Calculated properties

amorphous Y0.6Be0.4O1.11N0.12 on 4H-SiC; r2SCAN with hybrid band edges (remark: a learned potential made the glass; this method failed a lab check: barrier for electrons); CBO (Y0.6Be0.4O1.11N0.12 relative to 4H-SiC) 0.402 eV